DD-PBE0 on HSE06 geometries gives Mo on Al's site in α-Al2O3 in R-3c (charge 0, spin 3/2, about C3 symmetry, nucleus: Mo with 6 O at 2.03 to 2.08 Å, part of the defect and with the most spin) (remark: not checked against measurements) an eQV_zz/h for ⁹⁵Mo of -0.66 MHz. DD-PBE0 on HSE06 geometries predicts that the Mo_In defect in bixbyite In2O3 in Ia-3 (charge +2, spin 1/2, on the In site with 6 O at a mean 2.19 Å, about C2 symmetry, nucleus: Mo with 6 O at 1.87 to 2.19 Å, part of the defect and with the most spin) (remark: not checked against measurements) has an eQV_zz/h for ⁹⁵Mo of -3.35 MHz. HSE06 hybrid DFT predicts that the Mo_Ga defect in β-Ga2O3 (charge +1, spin 1, on the Ga site with 6 O at a mean 2.00 Å, about C1 symmetry, nucleus: Mo with 6 O at 1.94 to 2.11 Å, part of the defect and with the most spin) (remark: not checked against measurements) has an eQV_zz/h for ⁹⁵Mo of 6.96 MHz and a nuclear quadrupole coupling asymmetry η of 0.53.